Q: What does DFT-HSE06 give for hydrogen interstitial (H_i) in low-density amorphous InGaZnO4, density 5.53 g/cc (site-averaged value) (remark: a learned potential made the glass; not checked against measurements)?
A: The lowest single-step proton hopping barrier between O atoms, charge state +1 is 0.68 eV.